First-principles data

At the r2SCAN level, Ce4MgN5 (I4/m) shows a largest atomic magnetic moment of 0.54 μB, a spontaneous magnetization of 0.19 T, a spin polarization ratio at the Fermi energy (absolute value) of 79 % and an energetic preference for ferromagnetism over the lowest-lying alternative ordering of 11 meV per magnetic atom.

According to r2SCAN with the gap of HSE06, with independent particles, Ba2BiTaO6 (C2/m) has a highest principal refractive index n_max (450 nm) of 2.35.

According to r2SCAN, BiO2Pr2 (I4/mmm) has a bulk elastic modulus of 67 GPa.

According to r2SCAN, Ti4MoC5 (P63/mmc) has a bulk elastic modulus of 284 GPa.

According to r2SCAN, AlNbPd2 (P4/mmm) has a modulus of rigidity (G) of 77 GPa and an E of 203 GPa.

According to Boltzmann equation in r2SCAN+U, with Bi's mass set to 59, BiNi2BP2O10 (P21/m) (temperature: 300, grain: 20, mass of: Bi, mass: 59.0) (remark: without scattering by spins) has a directionally averaged κL at 300 K from the r2SCAN+U phonon BTE with one element's mass altered of 3.83 W/mK, a phonon thermal conductivity κph in the best heat-conducting direction at 300 K with the mass of one atomic species altered (Boltzmann transport, r2SCAN with a Hubbard U correction) of 4.29 W/mK, a minimum over directions of the lattice thermal conductivity κl at 300 K from r2SCAN+U Boltzmann transport with mass substitution on one element of 3.14 W/mK, a lattice thermal conductivity anisotropy ratio κ_max/κ_min at 300 K (BTE, r2SCAN+U, one element's mass changed) of 1.37, an average isotopically pure lattice thermal conductivity at 300 K (BTE, r2SCAN+U, atomic mass of one element modified) of 3.86 W/mK and a lattice thermal conductivity along the a axis at 300 K from the Boltzmann transport equation using r²SCAN+U, with the mass of one element altered of 4.23 W/mK.

According to r2SCAN with the coupling to phonons, Ca3Cu4Zn4 (Immm) (spin-orbit: if heavy) has an electronic heat capacity coefficient calculated with r2SCAN, after any correction for spin-orbit interaction of 13.45 mJ/(mol K²).

According to r2SCAN+rVV10, AsScTi (P4/nmm) (remark: the magnetic order is undecided) has a largest atomic magnetic moment of 0.40 μB, a spontaneous magnetization of 0.00 T, a spin polarization ratio at the Fermi energy (absolute value) of 0.00 % and an energetic preference for ferromagnetism over the lowest-lying alternative ordering of -2 meV per magnetic atom.